Task: estimate the r²SCAN+U result for trirutile LiNiFeF6 [#102] (element: Li).
Answer: energy above hull after full Li removal 47 meV per atom

Q: What does DFT (r2SCAN) give for LiCaCoF6 [P-31c] (element: Li)?
A: The energy above hull after full Li removal is 26 meV per atom.

Task: estimate the r²SCAN+U result for LiNi3O4 [#65] (element: Li).
Answer: energy above hull after full Li removal -3 meV per atom

Task: estimate the r²SCAN+U result for LiCdVF6 [#163] (element: Li).
Answer: energy above hull after full Li removal -17 meV per atom